DFT results

Q: What does LDA give for a 2D slab of monoclinic VSn2S6 (space group C2/m) (layer count 2)?
A: The electron work function is 6.1 eV.

Q: What does MS2 give for tetragonal Ga2AlNAs2 (space group I-4m2) (remark: doubtful: it includes the strain energy of another functional's geometry)?
A: The formation enthalpy is -0.2 eV per atom.

Q: What does PBEsol give for the (110) facet of zincblende GaAs (space group F-43m) (4.0 Å thick film)?
A: The specific surface energy is 0.6 J m⁻².
In the lab, the (110) surface of GaAs (F-43m) shows a surface energy of 0.73 J/m² (single crystal, (110) face, indentation bend fracture).

Task: estimate the revPBE result for the (11-20) facet of sudburyite (PdSb) (space group P6_3/mmc) (4.1 Å thick film).
Answer: electron work function 4.0 eV

Q: What does PBE give for a 2D slab of rhombohedral CrBr3 (space group R-3) (layer count 3)?
A: The largest atomic spin magnetic moment is 2.761 μ_B.

Task: estimate the PBE result for LuGaO3 (space group R32).
Answer: atomic volume 12 Å3/atom

Task: estimate the PET-OMAD-S (machine-learned potential) result for monoclinic HgMg5S4Se2 (space group Cm).
Answer: bulk modulus B0 53 GPa

Q: What does PBE+SOC give for tetragonal Sn2SiGe5 (space group P-42m)?
A: The theoretical band gap Eg is 0.0 eV.

Q: What does LDA give for a neutral vacancy on the carbon sublattice (site 2 of 3) in rhombohedral Zr4WC5 (space group R-3m) (30-atom host supercell, chemical potentials taken from the elemental phases) (remark: doubtful: it includes the strain energy of another functional's geometry)?
A: The ΔEf is 1.2 eV.

Task: estimate the HSE06@PBE result for a (11-20)-oriented film of MgZnSe2 (approx. thickness 10 Å, Te instead of the outermost Se).
Answer: VBM depth below vacuum 6.3 eV

Task: estimate the PBE result for gallium-site mercury in tetragonal Ga2MoO6 (space group P4_2/mnm) (1 out of 8) (remark: doubtful).
Answer: net magnetic moment of the simulation cell (spin only) 0.300 μ_B and largest atomic spin magnetic moment 0.037 μ_B

Task: estimate the r2SCAN+D3(BJ) result for rhombohedral ScSbSe2Te (space group R3m).
Answer: directionally averaged hole effective mass (harmonic mean) 0.491 m_0